First-principles data

MgAgAs-type YAuPb, (110) surface, 11.9 Å film
functional: rev-vdW-DF2
work function Φ: 4.14 eV